DFT results

Task: estimate the r2SCAN+rVV10 result for a shorted capacitor of polar (Pca21) Hf0.5Zr0.5O2 (001) between Ti-ended TiN(111) electrodes (8 cation planes thick, ordered alloy, rock-salt TiN strained to fit the film, abrupt single-domain model, polarization counted from cubic fluorite, with 1/2 N added for each outermost cation at its top interface, polarized away from the top interface) (remark: not checked against measurements; the film became distorted at an interface).
Answer: E$_{z}$ in the film (+z along the out-of-plane polarization) -3.6 MV/cm

Task: estimate the r2SCAN+rVV10 result for a parallel-plate capacitor of wurtzite-type Al$_{0.67}$Sc$_{0.33}$N(0001) with both Cu(111) plates grounded (8-cation-layer monodomain film, zigzag-chain ordering of the minority cation, abrupt interfaces, face-centered cubic copper strained to match) (remark: not checked against measurements).
Answer: E$_{z}$ in the film (+z along the out-of-plane polarization) -1.6 MV/cm

Task: estimate the PBEsol in Quantum ESPRESSO on r2SCAN+rVV10 geometries result for a shorted capacitor of polar (Pca21) HfO2 (001) between Al(111) electrodes (8 cation planes thick, fcc Al strained to fit the film, abrupt single-domain model, polarization counted from cubic fluorite) (remark: not checked against measurements; the electrode is strained by up to 7.3%).
Answer: E$_{z}$ in the film (+z along the out-of-plane polarization) 0.2 MV/cm

Task: estimate the RPBE on r2SCAN+rVV10 geometries result for a shorted capacitor of wurtzite AlN (0001) between Pt(111) electrodes (6 cation planes thick, fcc Pt strained to fit the film, abrupt single-domain model) (remark: not checked against measurements; the film is so thin that its interfaces distort its middle; an electrode reconstructed).
Answer: E$_{z}$ in the film (+z along the out-of-plane polarization) 0.1 MV/cm

Q: What does TASK on r2SCAN+rVV10 geometries give for a shorted capacitor of polar (Pca21) Hf0.5Zr0.5O2 (001) on W(110) and under Mo(110) (8 cation planes thick, ordered alloy, bcc W and bcc Mo strained to fit the film, abrupt single-domain model, polarization counted from cubic fluorite, polarized toward the top interface) (remark: not checked against measurements)?
A: The E$_{z}$ in the film (+z along the out-of-plane polarization) is -0.7 MV/cm.

Q: What does r2SCAN+rVV10 give for a shorted capacitor of tetragonal (P4mm) BaTiO3 (001) between SrO-ended SrRuO3(001) electrodes (17 cation planes thick, ending in TiO2, at -2% biaxial strain, cubic perovskite SrRuO3 strained to fit the film, abrupt single-domain model) (remark: not checked against measurements; sensitive to spin; a band edge is near the Fermi level in r2SCAN+rVV10, so carriers may spill into the film)?
A: The E$_{z}$ in the film (+z along the out-of-plane polarization) is -3.7 MV/cm.

Task: estimate the TASK on r2SCAN+rVV10 geometries result for a short-circuited TiC(111)/AlN(0001)/TiC(111) capacitor with a wurtzite film and C-terminated electrodes (sharp-interface monodomain model, 8 cation planes, TiC (NaCl prototype, Fm-3m) strained to the film's in-plane cell) (remark: not checked against measurements).
Answer: E$_{z}$ in the film (+z along the out-of-plane polarization) 17.4 MV/cm

Q: What does PBEsol on r2SCAN+rVV10 geometries give for ferroelectric t-KNbO$_{3}$(001) (P4mm) between (001)-oriented silver plates with no voltage across them (17 cation planes thick, ending in NbO2, fcc Ag strained to fit the film, abrupt single-domain model, polarity named as it started) (remark: not checked against measurements; the film lost most of its polarization as it relaxed; sensitive to the k-mesh; carriers spilled into the film in r2SCAN+rVV10, so barriers and fields reflect a pinned band edge, not the interface; rough, as the potential in the film isn't linear)?
A: The E$_{z}$ in the film (+z along the out-of-plane polarization) is 0.1 MV/cm.

Q: What does LDA on r2SCAN+rVV10 geometries give for a shorted capacitor of wurtzite Al0.67Sc0.33N (0001) between SrO-ended SrMoO3(001) electrodes (8 cation planes thick, ordered alloy with zigzag chains of the rarer cation, cubic perovskite SrMoO3 strained to fit the film, abrupt single-domain model) (remark: not checked against measurements; an electrode reconstructed; sensitive to spin; carriers spilled into the film in r2SCAN+rVV10, so barriers and fields reflect a pinned band edge, not the interface)?
A: The E$_{z}$ in the film (+z along the out-of-plane polarization) is -13.9 MV/cm.

Task: estimate the LDA on r2SCAN+rVV10 geometries result for a parallel-plate capacitor of wurtzite-type AlN(0001) with both V(110) plates grounded (single-domain film of 8 cation layers, sharp interfaces, bcc V electrodes strained to the film lattice) (remark: not checked against measurements).
Answer: E$_{z}$ in the film (+z along the out-of-plane polarization) 5.4 MV/cm

Task: estimate the RPBE on r2SCAN+rVV10 geometries result for a short-circuited TaN(111)/Al$_{0.67}$Sc$_{0.33}$N(0001)/TaN(111) capacitor with a wurtzite film and N-terminated electrodes (8-cation-layer film, minority cations ordered in zigzag chains, NaCl-type TaN electrodes strained to the film's lattice, monodomain, sharp interfaces) (remark: not checked against measurements; the electrode is strained by up to 5.4%; an electrode reconstructed).
Answer: E$_{z}$ in the film (+z along the out-of-plane polarization) -0.4 MV/cm

Task: estimate the PBEsol on r2SCAN+rVV10 geometries result for ferroelectric t-BaTiO$_{3}$(001) (P4mm) between (001)-oriented rhodium plates with no voltage across them (16 cation planes thick, ending in TiO2 below and BaO above, fcc Rh strained to fit the film, abrupt single-domain model, polarized toward the top interface) (remark: not checked against measurements).
Answer: E$_{z}$ in the film (+z along the out-of-plane polarization) 1.0 MV/cm

Task: estimate the LDA on r2SCAN+rVV10 geometries result for a ferroelectric Pca2_1 Hf$_{0.5}$Zr$_{0.5}$O$_{2}$(111) film sandwiched between Ru(0001) electrodes under short-circuit conditions (6 cation planes thick, ordered alloy, hcp Ru strained to fit the film, abrupt single-domain model, polarization counted from cubic fluorite, with 1/2 O removed and 1/2 F added for each outermost cation at its top interface, polarized toward the top interface) (remark: not checked against measurements).
Answer: E$_{z}$ in the film (+z along the out-of-plane polarization) 0.6 MV/cm

Q: What does LDA on r2SCAN+rVV10 geometries give for a shorted capacitor of wurtzite AlN (0001) between Pd(110) electrodes (8 cation planes thick, fcc Pd strained to fit the film, abrupt single-domain model) (remark: not checked against measurements)?
A: The E$_{z}$ in the film (+z along the out-of-plane polarization) is -4.8 MV/cm.

Task: estimate the RPBE on r2SCAN+rVV10 geometries result for a ferroelectric Pca2_1 Hf$_{0.5}$Zr$_{0.5}$O$_{2}$(001) film sandwiched between Mo(110) electrodes under short-circuit conditions (abrupt-interface single-domain slab with 8 cation planes, ordered cation arrangement, film lattice imposed in plane on bcc Mo, zero of polarization at cubic fluorite, 1/2 N inserted at the top interface per topmost cation, P toward the top electrode) (remark: not checked against measurements).
Answer: E$_{z}$ in the film (+z along the out-of-plane polarization) -0.3 MV/cm

Q: What does self-consistent HSE06 on r2SCAN+rVV10 geometries give for a shorted capacitor of wurtzite Al0.67Sc0.33N (0001) between Ta-ended TaC(111) electrodes (8 cation planes thick, ordered alloy with zigzag chains of the rarer cation, rock-salt TaC strained to fit the film, abrupt single-domain model) (remark: not checked against measurements; carriers spilled into the film in r2SCAN+rVV10, so barriers and fields reflect a pinned band edge, not the interface; a hybrid is unreliable in the metal)?
A: The E$_{z}$ in the film (+z along the out-of-plane polarization) is -8.3 MV/cm.